First-principles data

At the RPBE + a Boltzmann size-effect model level, IrO2 in P42/mnm (averaged over orientations, single crystal with fully diffuse surfaces) (remark: not checked against measurements; its bulk resistivity comes from a calculation that missed its lab check) shows a 295 K resistivity of a square nanowire, 5 nm × 5 nm cross-section of 35.1 uOhm cm, a 295 K resistivity of a square nanowire, 10 nm × 10 nm cross-section of 22.5 uOhm cm, a 295 K resistivity of a square nanowire, 20 nm × 20 nm cross-section of 16.1 uOhm cm and a 295 K resistivity of a square nanowire, 50 nm × 50 nm cross-section of 12.3 uOhm cm. According to r²SCAN + a Boltzmann size-effect model, In1 Li2 Pt1 in F-43m, cubic (monocrystalline with (001) top facet, current flow in the plane of that facet and normal to [110], zero surface specularity) (remark: not checked against measurements; its bulk resistivity comes from a calculation that missed its lab check) has a 295 K resistivity of a square nanowire, 5 nm × 5 nm cross-section of 27.2 uOhm cm, a 295 K resistivity of a square nanowire, 10 nm × 10 nm cross-section of 17.8 uOhm cm and a 295 K resistivity of a square nanowire, 20 nm × 20 nm cross-section of 13.1 uOhm cm. At the r²SCAN + a Boltzmann size-effect model level, rocksalt titanium nitride (monocrystalline, zero surface specularity, mean over crystallographic orientations) (remark: not checked against measurements; its bulk resistivity comes from a calculation that missed its lab check) shows a 295 K resistivity of a square nanowire, 5 nm × 5 nm cross-section of 28.1 uOhm cm, a 295 K resistivity of a square nanowire, 10 nm × 10 nm cross-section of 21.9 uOhm cm, a 295 K resistivity of a square nanowire, 20 nm × 20 nm cross-section of 19.0 uOhm cm and a 295 K resistivity of a square nanowire, 50 nm × 50 nm cross-section of 17.4 uOhm cm. According to r²SCAN + a Boltzmann size-effect model, La1 Os2 Si2 in I4/mmm, tetragonal (monocrystalline with (111) top facet, current flow in the plane of that facet and normal to [1-10], zero surface specularity) (remark: not checked against measurements; its bulk resistivity comes from a calculation that missed its lab check) has a 295 K resistivity of a square nanowire, 5 nm × 5 nm cross-section of 30.5 uOhm cm, a 295 K resistivity of a square nanowire, 10 nm × 10 nm cross-section of 21.2 uOhm cm and a 295 K resistivity of a square nanowire, 20 nm × 20 nm cross-section of 16.6 uOhm cm.